Computed values

r2SCAN gives a (110)-oriented Mg₃V₂O₈ surface (space group Cmce) an adsorption energy of NH₃ calculated with this run's functional of -1.36 eV.